Calculated properties

The reaction Ru(tmm)(CO)3 → Ru(tmm)(CO)2* + CO* (Ru(tmm)(CO)3 = tricarbonyl(trimethylenemethane)ruthenium) at a full inhibitor layer of 1,2,4-triazole (bound by triazole → C2H3N3*; 3.8 per nm²) on Ru(0001) (clean surface) (1.57 nm² supercell) was studied in optB88-vdW//r2SCAN+rVV10 (remark: not checked against measurements; the inhibitors move aside, over an unknown barrier), where its ΔEr for forming the adsorbed products from the non-interacting reactants equals -1.05 eV.